Calculated properties

an Hf atom inserted into amorphous W2C (initially placed in the largest voids and relaxed, averaged over sites) was studied in RPBE on r²SCAN geometries (remark: the same calculation in r2SCAN missed its lab check; a learned potential made the glass; an estimate, as the glass settled further at some sites; the glass settled further at some sites; other atoms move most in some hops; single hops understate the barrier to diffusion), where its solution energy at the easiest hop's saddle (against bulk Hf) equals 3.31 eV.
Within PBEsol on r²SCAN geometries, an extra Mo atom in amorphous W2C (relaxed from the largest voids, mean over sites) (remark: the same calculation in r2SCAN missed its lab check; a learned potential made the glass; an estimate, as the glass settled further at some sites; single hops understate the barrier to diffusion) is found to have a solution energy at the easiest hop's saddle (against bulk Mo) of 3.41 eV.
an Y atom inserted into amorphous W2N (initially placed in the largest voids and relaxed, averaged over sites) was studied in PBEsol on r²SCAN geometries (remark: the same calculation in r2SCAN missed its lab check; a learned potential made the glass; a lower path may be missing; an estimate, as the glass settled further at some sites; single hops understate the barrier to diffusion), where its solution energy at the easiest hop's saddle (against bulk Y) equals 0.77 eV.
an extra In atom in amorphous Ru70Ta30 (relaxed from the largest voids, mean over sites) was studied in RPBE on r²SCAN geometries (remark: not checked against measurements; a learned potential made the glass; other atoms move most in some hops), where its solution energy at the easiest hop's saddle (against bulk In) equals 2.39 eV.
Within PBEsol on r²SCAN geometries, an extra In atom in amorphous W2C (relaxed from the largest voids, mean over sites) (remark: the same calculation in r2SCAN missed its lab check; a learned potential made the glass; an estimate, as the glass settled further at some sites; single hops understate the barrier to diffusion) is found to have a solution energy at the easiest hop's saddle (against bulk In) of 4.60 eV.
Within PBEsol on r²SCAN geometries, an Y atom inserted into amorphous Ta36Si14N50 (initially placed in the largest voids and relaxed, averaged over sites) (remark: the same calculation in r2SCAN missed its lab check; a learned potential made the glass; the glass settled further at some sites; other atoms move most in some hops; an estimate, as the glass settled further at some sites; single hops understate the barrier to diffusion) is found to have a solution energy at the easiest hop's saddle (against bulk Y) of 0.23 eV.
Within RPBE on r²SCAN geometries, an Ge atom inserted into amorphous Ru46W28N26 (initially placed in the largest voids and relaxed, averaged over sites) (remark: the same calculation in r2SCAN missed its lab check; a learned potential made the glass; other atoms move most in some hops; an estimate, as the glass settled further at some sites; single hops understate the barrier to diffusion) is found to have a solution energy at the easiest hop's saddle (against bulk Ge) of 1.52 eV.
an extra Nb atom in amorphous Cu50Ta50 (relaxed from the largest voids, mean over sites) was studied in RPBE on r²SCAN geometries (remark: not checked against measurements; a learned potential made the glass; some hops end in hardly any well), where its solution energy at the easiest hop's saddle (against bulk Nb) equals 1.87 eV.